Simulation summary

low-density a-InGaZnO4 (ρ = 5.53 g/cm³), Zn atom (bonded to 4 O at 1.89 to 2.10 Å), quenched, defect-free, sample ID 7 | HSE06 on r²SCAN geometries (remark: such values missed their lab check; a learned potential made the glass) | ⁶⁷Zn NQCC (C_Q) -20.1 MHz
a-SiO2 surface, OH coverage 4.1 nm⁻², etch step (*O)2Si(OH)2 + H2O(g) → (*O)Si(OH)3 + *OH (H2O breaking the Si-O back bond), Si site with initial Si–O bond lengths of 1.60, 1.63, 1.64 and 1.64 Å, cell area 1.45 nm² | transition-state theory on HSE06-D3(BJ)//r²SCAN+rVV10 (remark: r2SCAN+rVV10 missed its lab check on barriers; a higher saddle may lie on the way; one patch of a glass that a learned potential made; one site of one small amorphous model; the surface is metastable, as it has a lower form) | lg(r/s⁻¹) per free surface site at 25 °C, starting from the gas at a pressure of 1 Torr -11.0 | lg(r/s⁻¹) per free surface site at 250 °C, starting from the gas at a pressure of 1 Torr -5.5 | lg(r/s⁻¹) per free surface site at 600 °C, starting from the gas at a pressure of 1 Torr -2.5 | log10(k/s⁻¹) from the adsorbed state at 25 °C -9.0 | log10(k/s⁻¹) from the adsorbed state at 250 °C 0.0 | log10(k/s⁻¹) from the adsorbed state at 600 °C 4.7
α-Al2O3, Ru substitutional on Al, total magnetization (μB): 1 for q = 0, 0 for q = -1 | DD-r²SCAN (remark: such values missed their lab check) | emission linewidth at 0 K for electron capture by the 0 charge state 0.73 eV | emission linewidth at 0 K for hole capture by the -1 charge state 0.75 eV
adsorbate-free Ru (0001) facet, C atom (in C4H12N2Si; bonded to 3 H and N; one of 4 alike) of reacted SiH2(NMe2)2 (split into C4H13N2Si (on Ru) and H (on Ru)), areal coverage of 0.99 per square nanometer | r²SCAN on r²SCAN+rVV10 geometries (remark: other products may be lower) | Bader effective charge of carbon in the ground state 0.33 e | CLS_max − CLS_min for C 1s over like atoms (initial state) 0.49 eV
OH-terminated m-HfO2(-111) (terminal OH: 2.3 nm⁻², bridging OH: 2.3 nm⁻²), intact adsorbed Hf(NMe2)4, areal coverage of 0.76 per square nanometer | r²SCAN on r²SCAN+rVV10 geometries (remark: at best metastable, as a reacted form is lower) | ΔVL on adsorption with respect to the adsorbate-free substrate -0.61 eV
Si, substitutional Mo impurity, charge -1, spin 1/2, about D2d symmetry, nucleus: Si with 4 Si at 2.36 Å, 6.67 Å from the atom with the most spin, mean of 8 alike | HSE06 | net spin within the atom's Voronoi cell 0.000 electrons
amorphous Si3N4 film surface with NH2 and NH site densities of 4.3 and 4.3 nm⁻², respectively, tricarbonyl(1,3-cyclohexadiene)ruthenium adsorbed on a full inhibitor layer of acetylacetone (enol) (bound by Hacac + NH2* → C5H7O2* + NH3; 3.4 per nm²), less one molecule per cell,, surface cell area 1.16 nm² | transition-state theory on optB88-vdW//r²SCAN+rVV10 (remark: not checked against measurements; one patch of a glass that a learned potential made; the slab has a lower form; with estimated vibrations) | Arrhenius E_a for molecular desorption at 250 °C 0.87 eV | log10 of the first-order rate constant for molecular desorption in s⁻¹ at 150 °C 7.6 | log10 of the first-order rate constant for molecular desorption in s⁻¹ at 250 °C 9.7 | log10 of the first-order rate constant for molecular desorption in s⁻¹ at 350 °C 11.0